Formula; Space group; Theory; Remark; Maximum zone-center phonon frequency (no LO-TO splitting) [1/cm]
Ti3Cu2; #139; EAM (force field); without LO-TO splitting; 285
Cu2CdSiS2Se2; #42; DFT (PBEsol); without LO-TO splitting; 457
Pd3AgZn; #12; DFT (PBEsol); without LO-TO splitting; 228
Ti2CO; #141; MACE-MPA-0 (machine-learned potential); without LO-TO splitting; 677
La2Ni3Si2; #12; DFT (PBEsol); without LO-TO splitting; 378
Pd8GaTe2; #2; PET-OMAD-S (machine-learned potential); without LO-TO splitting; 226
HfSn2SiO8; #71; DFT (PBEsol); without LO-TO splitting; 823
Na2AgAsS4; #82; SevenNet-l3i5 (machine-learned potential); without LO-TO splitting; 357